DFT results

PBEsol ΔSCF on r2SCAN+rVV10 geometries predicts that a Mo atom (bonded to 6 C, and to 2 Ta of the surface) of intact adsorbed Mo(CO)6 on clean Ta(110) (adsorbed at a surface density of 0.81 × 10¹⁴ per cm²) (remark: its lab check passed, but had no case like this; its calibration, in a metal, may not carry over; less sure for a transition metal in a compound) has an EB(Mo 3d5/2) (EF = 0, calibrated to one experimental line) of 228.04 eV.
PBEsol ΔSCF on r2SCAN+rVV10 geometries predicts that a Mo atom (bonded to 6 C, and to 4 Mo of the surface) of intact adsorbed Mo(C6H6)2 on bare Mo(110) (coverage 0.89 per nm²) (remark: its lab check passed, but had no case like this; partly dissociated, with a bond stretched by over 18%; less sure for a transition metal in a compound) has an EB(Mo 3d5/2) (EF = 0, calibrated to one experimental line) of 227.52 eV and a Mo 3d5/2 CLS relative to the substrate component of -0.38 eV.
PBEsol ΔSCF on r2SCAN+rVV10 geometries predicts that a Mo atom (in Cl4Mo; bonded to 4 Cl, and to 4 Pd of the surface) of the adsorbed product of the step MoCl5 → MoCl4* + Cl* on clean Pd(111) (adsorbed at a surface density of 0.95 × 10¹⁴ per cm²) (remark: its lab check passed, but had no case like this; may be in another magnetic state; its calibration, in a metal, may not carry over; the product may have lower forms; less sure for a transition metal in a compound) has an EB(Mo 3d5/2) (EF = 0, calibrated to one experimental line) of 228.61 eV.